Computed values

formula, space group, functional, result
RuSiO4, I4_1md, hybrid DFT (HSE06), computed band gap E_g 1.8 eV
Ge2Si, P-3m1, DFT (r2SCAN), E_f 0.0 eV per atom
CaTi2Te5, C2/m, DFT (r2SCAN), density 5.44 g/cm^3; decomposition energy ΔE_d (compound minus competing phases) 43 meV atom⁻¹; density of states at the Fermi energy 0.37 per eV per atom
Cr2Si, P31m, DFT (r2SCAN), net spin moment 0.0 Bohr magnetons per atom